Simulation summary

TaCo3(0001) surface (P6_3/mmc), 10.3 Å thick / DFT-r2SCAN / γ_surf 2.28 J/m2